DFT results

ZnVO₃F (space group Pca2₁, orthorhombic) / G0W0 from r²SCAN / computed QP gap at the G0W0 level: 3.65 eV
Li₂B₆C₁₅N₃ (space group P6̄2m, hexagonal) / r2SCAN meta-GGA / G-modulus: 89 GPa / Young's modulus: 217 GPa